{"compound": "the reaction CH3CHCH* → CH3CCH* + H* on Rh(111)", "method": "rev-vdW-DF2", "C-H bond length in the transition state (breaking bond) [angstrom]": 1.46, "abs(ν_imag) at the TS, rigid slab [cm⁻¹]": 640, "q_ads(TS), net Bader charge [e]": -0.21, "zero-point energy contribution to the forward activation barrier [eV]": -0.10}
{"compound": "the reaction cyclo[C(CH2CH3)CH2CH2CH2CHCH]* → cyclo[C(CH2CH3)CH2CH2CHCHCH]* + H* on Ru(10-15)", "method": "rev-vdW-DF2", "C-H bond length in the transition state (breaking bond) [angstrom]": 1.49, "abs(ν_imag) at the TS, rigid slab [cm⁻¹]": 775, "q_ads(TS), net Bader charge [e]": -0.23, "zero-point energy contribution to the forward activation barrier [eV]": -0.12}
{"compound": "CHCCHCHCCH + O → CHCCHCHCC + OH reaction with all species adsorbed on Mo(111)", "method": "rev-vdW-DF2", "C-H bond length in the transition state (breaking bond) [angstrom]": 1.41, "H···O distance in the TS geometry (bond making) [angstrom]": 1.29, "abs(ν_imag) at the TS, rigid slab [cm⁻¹]": 1526, "q_ads(TS), net Bader charge [e]": -3.60, "zero-point energy contribution to the forward activation barrier [eV]": -0.09}
{"compound": "the reaction cyclo[C(CH3)CH2CH2CHCH]* → MeCpH* + H* on Ir(211)", "system": "MeCpH: 1-methylcyclopentadiene", "method": "rev-vdW-DF2", "C-H bond length in the transition state (breaking bond) [angstrom]": 1.40, "abs(ν_imag) at the TS, rigid slab [cm⁻¹]": 573, "q_ads(TS), net Bader charge [e]": 0.02, "zero-point energy contribution to the forward activation barrier [eV]": -0.13}